Formula & Symmetry & Theory & Result \\
\hline
Ba2CaTi3O9 & Cmmm & rigid-ion Morse (force field) & lowest optical-branch frequency at the BZ center (negative for an imaginary mode) 82.32 cm^-1 \\
Hf2TiSnO8 & P-42m & revTPSS & calculated minimum direct energy gap 3.367 eV \\